When the band of the Si-N stretch of NH2 bonded to Si (mixed with the motion of the slab's own bonds; 4 modes per cell) at the reacting site after the step Mo(CO)6 → Mo(CO)5* + CO on (0001)-oriented β-Si3N4 with 6.0 NH2 and 6.0 NH surface species per nm² (1.5 nm² cell) is calculated with rev-vdW-DF2 (remark: such values missed their lab check in r2SCAN+rVV10; the product may have lower forms), the harmonic wavenumber (intensity-weighted mean) is 816 cm-1.